Within RPA, on RPBE's structures, the (001) surface of SmIr2Si2 (space group I4/mmm) is found to have an E_ads(H) from the RPA of -0.28 eV.
Within RPA, on RPBE's structures, the orthorhombic Nb4B3C2(010) surface (space group Cmcm, No. 63) (sites: 1) is found to have an E_ads(H) from the RPA of 0.31 eV.
Within RPA, on RPBE's structures, the (001) surface of ZrTaCN (space group P4/mmm) (sites: 1) is found to have an E_ads(H) from the RPA of -0.10 eV.
the hexagonal Zr3GaC2(0001) surface (space group P63/mmc, No. 194) (sites: 1) was studied in RPA, on RPBE's structures, where its E_ads(H) from the RPA equals -1.35 eV.
Within RPA, on RPBE's structures, the (101) surface of L10 PdZn (space group P4/mmm) (sites: 1) is found to have an E_ads(H) from the RPA of -0.20 eV.
Within RPA, on RPBE's structures, the MnP-type NiSi(011) surface (space group Pnma, No. 62) is found to have an E_ads(H) from the RPA of -0.57 eV, an adsorption energy of CO in the random phase approximation of -0.50 eV and an E_ads(H) − E_ads(CO) (RPA) of -0.08 eV.
Within RPA, on RPBE's structures, the Zr2PbC MAX phase(0001) surface (sites: 1) is found to have an E_ads(H) from the RPA of -1.39 eV.
Within RPA, on RPBE's structures, the monoclinic Zr5O2(100) surface (space group C2/c, No. 15) (sites: 1) is found to have an E_ads(H) from the RPA of -1.07 eV.
Within RPA, on RPBE's structures, the tetragonal Sr2Pt4SiAs2(001) surface (space group I-4m2, No. 119) (sites: 1) is found to have an E_ads(H) from the RPA of 0.00 eV, an adsorption energy of CO in the random phase approximation of -0.55 eV and an E_ads(H) − E_ads(CO) (RPA) of 0.55 eV.
Within RPA, on RPBE's structures, the D022 TaAl3(112) surface (sites: 1) is found to have an E_ads(H) from the RPA of -0.55 eV.
the tetragonal TaPd6Cd(001) surface (space group P4/mmm, No. 123) was studied in RPA, on RPBE's structures, where its E_ads(H) from the RPA equals -0.26 eV, its adsorption energy of CO in the random phase approximation equals -0.88 eV and its E_ads(H) − E_ads(CO) (RPA) equals 0.62 eV.
Within RPA, on RPBE's structures, the tetragonal YNiRh2B(100) surface (space group P4/mmm, No. 123) is found to have an E_ads(H) from the RPA of -0.62 eV.